DFT results

Ti₃SiN₂ (P6₃/mmc, No. 194) / r2SCAN / ΔH_f -1.5 eV per atom
FeMn (Cmmm, No. 65) / r2SCAN / ΔH_f 0.0 eV per atom
PbCdO₄H₂ (P2₁/c, No. 14) / r2SCAN+rVV10 / ΔH_f -1.2 eV per atom
PtV₃C₂ (P6₃/mmc, No. 194) / r2SCAN / ΔH_f -0.6 eV per atom